Calculations on the gas-phase dissociation CuMe2⁺ (rearranged) → CuMe + CH3⁺ with ωB97M-V//ωB97X-D3(BJ) (remark: not checked against measurements; the double hybrid and the other functionals disagree) yield a ΔE_diss(0 K) of 4.61 eV.